- reaction [RhCl(PF3)2]2(g) → 2 Rh(s) + 4 PF3(g) + Cl2(g): optB88-vdW//rev-vdW-DF2 (remark: this method missed its lab check, putting depositions too far uphill) ΔE_rxn (electronic) 3.93 eV, ΔrG at 200 °C, pi = 1 bar for every gas 0.62 eV, ΔrG at 300 °C, pi = 1 bar for every gas 0.00 eV, ΔrG at 400 °C, pi = 1 bar for every gas -0.61 eV
- C15 LuRh2 (space group Fd-3m), r2SCAN structure: HSE average Fermi velocity 5.72 ×10⁵ m/s
- hexagonal La2O3, Al_La defect, net spin 0 μB at charge 0 and 1 μB at charge -1: HSE (remark: depends on the cell's size) mass-weighted structural difference ΔQ = (Σ mi ΔR_i²)^½ between charge states 0 and -1 3.02 amu^½ Å, maximum ionic displacement between the 0 and -1 charge states 0.15 Å
- Zr-doped monoclinic HfO2 (P21/c, 50% of cation sites) with the dopants successively filling adjacent cation planes perpendicular to the a axis of the polar phase, stress-free, Hf16Zr16O64 cell: HSE shortest pseudocubic lattice parameter 5.138 Å, length of the middle pseudocubic axis 5.186 Å, longest pseudocubic lattice constant 5.313 Å
- non-crystalline SiO2 carrying 4.1 OH per nm² of surface, O atom (in a molecule with no bond to the surface; bonded to S; accepting an H bond from O; one of 2 alike) of intact adsorbed MeSO3H, coverage 0.69 per nm²: PBEsol ΔSCF on r2SCAN+rVV10 geometries (remark: its lab check passed, but had no case like this; one small patch, and a learned potential made the glass; the surface is metastable, as it has a lower form) EB(O 1s) (adsorbate-free surface E_vac = 0, calibrated to one experimental line) 537.84 eV, O 1s CLS relative to the substrate component -0.33 eV
- Mo(111) surface reaction step N(CH3)2(s) + N2H4(s) → HN(CH3)2(s) + NH2NH(s), with (s) denoting an adsorbed surface species: RPBE//rev-vdW-DF2 (remark: not checked against measurements) reaction energy with each species adsorbed separately -0.80 eV
- gas-phase ion-pair formation e⁻ + Ti(OEt)2 → Ti(OEt)⁺ + OEt⁻ + e⁻: B2GP-PLYP-D3(BJ)//ωB97X-D3(BJ) (remark: not checked against measurements) 0 K thermochemical threshold energy 9.40 eV
- Al2O3 (amorphous, 7.2 surface F per nm²), F atom (in F3Si; bonded to Si; one of 2 alike) of reacted SiF4 (split into F3Si (on Al, F and O) and F (on Al)), coverage 0.90 per nm²: PBEsol ΔSCF on r2SCAN+rVV10 geometries (remark: not checked against measurements; one small patch, and a learned potential made the glass; the surface is metastable, as it has a lower form; other products may be lower) F 1s BE shift (reference: F attached to Si in SiF4 vapor) -1.16 eV
- Mo(OH)Cl4 on Si-terminated Mo5Si3(110): rev-vdW-DF2 minimum adsorbate–surface Mo–Si distance 2.61 Å, shortest bond from adsorbate Mo to surface Mo 3.15 Å, minimum adsorbate–surface Cl–Mo distance 2.45 Å, minimum adsorbate–surface Cl–Si distance 2.31 Å, minimum adsorbate–surface O–Si distance 1.76 Å, r_max(Mo–Cl), adsorbate-internal bonds 2.59 Å
- neon–manganese neutral-atom pair in isolation, lowest electronic state found, relative to the separate atoms: scalar-relativistic ωB97M-V (remark: not checked against measurements) interatomic potential at 0.125 Å 12098.8 eV, interatomic potential at 0.15 Å 8755.2 eV, interatomic potential at 0.2 Å 4982.7 eV, interatomic potential at 0.25 Å 3107.6 eV, interatomic potential at 0.3 Å 2089.0 eV, interatomic potential at 0.35 Å 1470.7 eV
- gas-phase oxidative addition WCp2 + SiH2Cl2 → WH(SiHCl2)Cp2: ωB97X-D3(BJ) separation in the product of the silicon and hydrogen atoms whose bond was cleaved 2.48 Å, MBO of the broken Si–H bond in the product 0.02, newly formed W–Si bond distance in the product 2.47 Å, Mayer bond order of the new W-Si bond in the product 0.95, newly formed W–H bond distance in the product 1.70 Å, Mayer bond order of the new W-H bond in the product 0.84
- AlH(CH3) adsorbed on Al-terminated RuAl(100) precovered with 22.3 Ru per nm², 1.07 nm² cell: rev-vdW-DF2 (remark: a bond is so stretched that an adsorbate may be little more than its pieces; the program warned about an electronic state; the layer is metastable) total net Bader charge summed over the adsorbate atoms 0.83 e, ΔΦ_ads -0.45 eV, harmonic ν_max of the adsorbate 3030 cm^-1
- amorphous WO3 with 4.1 OH per nm² (a model of tungsten's native oxide), reaction O-H* + HfCl4 → O-HfCl3* + HCl, 1.46 nm² cell: rev-vdW-DF2//r2SCAN+rVV10 (remark: not checked against measurements; one patch of a glass that a learned potential made) reaction energy before product desorption, relative to the separated reactants -0.81 eV, E(separated products) − E(separated reactants) -0.61 eV, E_des of the gaseous product 0.20 eV
- gas-phase reaction Hf(CH3)2Cp2 + cyclo[CH2SiH2CH2SiH2] → Hf(CH2SiH2CH2SiH2(cyclo[CHCHCHCHCH]))(CH3)2Cp, second reactant: a molecular model of a carbosilane ring of two Si; surface modeled: a low-k organosilicate: ωB97X-D3(BJ) q(Hf) (Hirshfeld, product) 0.62 e, Hirshfeld partial charge on Si at the reaction center of the product 0.34 e
- polar orthorhombic (Pca21) Hf0.5Zr0.5O2 with Mg on 6.25% of the cation sites and compensating vacancies on 3.12% of the O sites, stress-free, one quasi-random Hf15Zr15Mg2O62 cell: LDA (remark: not checked against measurements) B_VRH 218 GPa, Hill-averaged shear modulus 98 GPa
- Si dangling bond with mixed Ge/O/Si backbonding near the interface of a HfO2/SiO2 stack on Si0.75Ge0.25(001) pseudomorphic to Si, 0.6 Å into the Si0.75Ge0.25 from interface 1, the upper (001) face of Si0.75Ge0.25 against SiO2, total charge 0, reaction: Si• + NH3 → Si-NH2 + H: r²SCAN (remark: one path at one site in one model; the bonds that change differ from those named; the released atom ends up bonded, not free; the products have a lower arrangement; not checked against measurements) final-state energy on the reaction path, measured from the unreacted neutral dangling bond and isolated NH3 0.06 eV
- (2×2)-O/Ru(0001) (0.25 ML, hcp hollow), C atom (in C6H6, which has no bond to the surface; bonded to H and 2 C; one of 6 alike) of reacted Mo(C6H6)2 (split into C6H6Mo (on O and Ru) and C6H6 (with no bond to the surface)), coverage 0.99 per nm²: r2SCAN on r2SCAN+rVV10 geometries (remark: other products may be lower; a charge-transfer final state, so the main line may lie higher) Bader atomic charge q(C) in the core-hole final state, hole charge counted -1.25 e, core-hole-induced increase in the adsorbate's Bader electron count (overestimates CT) 0.67
- amorphous Ta2O5 with 4.7 OH per nm², aniline adsorbed, 1.27 nm² cell: transition-state theory on HSE06-D3(BJ)//r2SCAN+rVV10 (remark: not checked against measurements; one patch of a glass that a learned potential made; the slab has a lower form) Arrhenius E_des for intact molecular desorption at 250 °C 1.49 eV, lg(k_des/s⁻¹), molecular desorption, T = 150 °C 0.3, lg(k_des/s⁻¹), molecular desorption, T = 250 °C 3.7, lg(k_des/s⁻¹), molecular desorption, T = 350 °C 6.0, lg(k_des/s⁻¹), molecular desorption, T = 450 °C 7.6
- rutile SnO2, Mg_Sn defect, charge -1, spin 1/2, about Cs symmetry, nucleus: Sn with 6 O at 2.01 to 2.08 Å, 4.66 Å from the atom with the most spin: r2SCAN on HSE06 geometries (remark: the isotropic part lacks core polarization) Fermi contact term of the ¹¹⁹Sn hyperfine interaction 30.1 MHz, anisotropic part (A∥ − a)/2 of the ¹¹⁹Sn hyperfine interaction 0.48 MHz
- amorphous In-Ga oxide (In:Ga = 2:1), O atom (bonded to 2 In and 1 Ga; to 2 In and 2 Ga without the defect; 2.58 Å from the defect) at an O vacancy (charge +2; the missing O was bonded to 2 In and 2 Ga; nearest metals Ga at 2.2 Å, In at 2.6 Å, In at 2.7 Å, Ga at 2.7 Å and Ga at 3.4 Å): r²SCAN (remark: such values missed their lab check; a learned potential made the glass; the sign means little, as η is near 1) ¹⁷O quadrupole coupling C_Q (eQV_zz/h) 4.17 MHz, electric field gradient asymmetry parameter 0.95
- SiCl4 on unpassivated In0.5Ga0.5As(110), coverage 0.69 per nm², reacted: split into SiCl3 (on As) and Cl (on Ga), 1 Si-Cl bond opened: r2SCAN+rVV10 (remark: this method missed its lab check; the alloy is an ordered stand-in; other products may be lower) reaction energy for chemisorption from the gas, with reaction at the surface (negative = exothermic) -1.35 eV
- GaAs, C_As defect, charge -1, no free-carrier scattering: HSE06 (partly with r2SCAN force constants) + T-matrix and Boltzmann transport (remark: the same calculation in r2SCAN missed its lab check on dopants that give free carriers; the defect's scattering is probably a little low) n_defect for a 10% reduction in κL at 300 K 2e+19 cm^-3, n_defect for a 50% reduction in κL at 300 K 3.8e+20 cm^-3
- amorphous In-Ga-Zn oxide (In:Ga:Zn = 4:1:1), O atom (bonded to 3 In and 1 Zn at 2.02 to 2.25 Å), defect-free, quenched sample 4: r2SCAN with semicore states (remark: such values missed their lab check; a learned potential made the glass) ¹⁷O quadrupole coupling C_Q (eQV_zz/h) 1.48 MHz
- non-crystalline InGaZnO4 carrying 6.9 OH per nm² of surface, Cl atom (bonded to Si; accepting 2 H bonds from O) of intact adsorbed SiH2Cl2, coverage 0.86 per nm²: r2SCAN+rVV10 (remark: one small patch, and a learned potential made the glass; the surface is metastable, as it has a lower form; at best metastable, as a reacted form is lower) d(Cl–Si) 2.32 Å, smallest hydrogen–acceptor separation in hydrogen bonds donated to this atom by oxygen 2.09 Å, Δz above the uppermost heavy atom of the adsorbate-free surface 1.3 Å